Calculated properties

crystal; method; remark; standard deviation across sites of the occupied Kohn–Sham hydrogen level, in the -1 charge state [eV]
interstitial H in amorphous In-Ga oxide (In:Ga = 1:5); DD-PBE0; "a learned potential made the glass; leaves out levels buried in the valence band"; 0.22
hydrogen interstitial defect in a-In-Ga-O, In/Ga = 1/2; DD-PBE0; "a learned potential made the glass; leaves out levels buried in the valence band"; 0.19